According to DFT-r2SCAN, neutral B_i in anti-CdI2-type CTa2 (27 atoms/cell) has a D(E) averaged from about 0.4 eV below to about 0.4 eV above EF of 0.260 states/eV per atom.
At the r2SCAN+SOC level, tetragonal intermetallic CaMg4Sn3 (P4/mmm) shows a D(E) averaged from about 0.4 eV below to about 0.4 eV above EF of 0.192 states/eV per atom.
According to r2SCAN+SOC, As_Ir in tetragonal Ir (iridium) (I4/mmm) (1 out of 36) has a D(E) averaged from about 0.4 eV below to about 0.4 eV above EF of 0.922 states/eV per atom.
At the DFT-r2SCAN level, tetragonal intermetallic CrFePt6 (P4/mmm) shows a D(E) averaged from about 0.4 eV below to about 0.4 eV above EF of 0.921 states/eV per atom, a degree of spin polarisation around EF of 29.06 % and a maximum site-projected spin moment of 3.549 Bohr magnetons.
At the DFT-r2SCAN level, Fe_V in lacunar spinel V4GaSe8 (F-43m) (25% Fe substitution) shows a D(E) averaged from about 0.4 eV below to about 0.4 eV above EF of 0.310 states/eV per atom, a degree of spin polarisation around EF of 9.11 %, a total magnetization of the cell of 4 Bohr magnetons and a maximum site-projected spin moment of 2.236 Bohr magnetons.
According to TM, neutral Ru_Hf (13-fold site) in hexagonal intermetallic Hf6RuIn2 (P-62m) (27 atoms/cell) has a D(E) averaged from about 0.4 eV below to about 0.4 eV above EF of 0.916 states/eV per atom.
At the r2SCAN+SOC level, neutral Si_Rh in orthorhombic niobium rhodium silicide (NbRhSi) (Pnma) (24 atoms/cell) shows a D(E) averaged from about 0.4 eV below to about 0.4 eV above EF of 0.444 states/eV per atom.
According to r2SCAN+rVV10, neutral Vac_La in tetragonal B1 Co2 La1 P1 (I4mm) (25 atoms/cell) has a D(E) averaged from about 0.4 eV below to about 0.4 eV above EF of 0.535 states/eV per atom.